[r²SCAN+rVV10] Sr3TeS2 (P-3m1, no. 164): incompressibility = 47 GPa
[DFT-r2SCAN] CsPrW2O8 (C2/c): electron effective mass = 3.90 m_e
[r²SCAN+U] zircon-type PrCrO4: electron effective mass = 4.40 m_e
[DFT-r2SCAN] Ti4Ir2Pd3 (C2/m, no. 12): Ti 3d contribution to N(EF) in states per eV per Ti atom = 1.16, Ir 5d contribution to N(EF) in states per eV per Ir atom = 0.30, Pd 4d contribution to N(EF) in states per eV per Pd atom = 0.29
[DFT-r2SCAN] La2VAgN (P4/mmm, no. 123): cell volume per atom = 22.1 A^3/atom
[r²SCAN + SOC] EuMn(CO3)2 (R-3, no. 148): spin magnetization = 0.19 T
[DFT-r2SCAN] LaGeF (Cmcm, no. 63): average QTAIM atomic volume of La = 20.7 Å³, average QTAIM atomic volume of Ge = 25.9 Å³, average QTAIM atomic volume of F = 13.0 Å³
[DFT-r2SCAN] Pt8CuGa2 (C2/m, no. 12): density of states at the Fermi level with spin-orbit coupling = 0.74 per eV per atom
[DFT-r2SCAN] Hf2Pd (Fd-3m, no. 227): ωp = 1.83 eV, Fermi-surface rms average of vF = 1.49 ×10⁵ m/s, ρ0 × λ = 24.3 ×10⁻¹⁶ Ω m²
[r²SCAN+rVV10] C12H13NO3 (P21, no. 4): average QTAIM atomic volume of C = 9.1 Å³, average QTAIM atomic volume of H = 6.2 Å³, average QTAIM atomic volume of O = 16.4 Å³, average QTAIM atomic volume of N = 11.1 Å³
[r²SCAN+rVV10] Cs4Pa3US12 (Im-3m): number of 5p electrons per cesium atom in filled states = 6.0, occupied Cs 5p band center relative to the valence band maximum = -7.26 eV, number of 6d electrons per protactinium atom in filled states = 2.8, number of 5f electrons per protactinium atom in filled states = 1.7, occupied Pa 5f band center relative to the valence band maximum = -1.55 eV, number of 6d electrons per uranium atom in filled states = 2.7
[DFT-r2SCAN] y-Y2Si2O7: electron effective mass = 0.69 m_e
[r²SCAN shifted to the HSE06 gap] Rb2BaTa2O7 (I4/mmm): ordinary-ray index of refraction at a wavelength of 589 nm = 2.00, refractive index for 589 nm light polarised parallel to the c-axis = 2.04
[DFT-r2SCAN] K14In4O13 (P21/c): hole effective mass along the c axis = 14 m_e, hole effective mass along a* = 21 m_e
[r²SCAN+U] Li4CeCu3F12 (Im-3, no. 204): EFG tensor eigenvalue Vzz for Li = 0.05 ×10²¹ V/m², (Vxx − Vyy)/Vzz at the Li site = 0.00, unsigned quadrupole coupling constant (QCC) of Li = 0.051 MHz, max. NQR freq. (Li) = 0.025 MHz, EFG tensor eigenvalue Vzz for Ce = 0.00 ×10²¹ V/m², EFG tensor eigenvalue Vzz for Cu = -6.52 ×10²¹ V/m²
[DFT-r2SCAN] Mg6PtAu (R-3m, no. 166): CIELAB lightness L* = 85, a* value = -7, yellowness (b*) = -5, C*ab = 9